First-principles data

compound & system & functional & remark & principal ¹⁷⁷Hf hyperfine value (smallest in size) [MHz] & principal ¹⁷⁷Hf hyperfine value (middle in size) [MHz] & principal ¹⁷⁷Hf hyperfine value (largest in size) [MHz] \\
\hline
monoclinic hafnium(IV) oxide & W interstitial, charge -1, spin 1/2, about C1 symmetry, nucleus: Hf with 7 O at 2.07 to 2.24 Å, 2.88 Å from the atom with the most spin & hybrid DFT (HSE06) & hardly checked against measurements for such a metal; the isotropic part lacks core polarization & -6.48 & -7.02 & -8.63 \\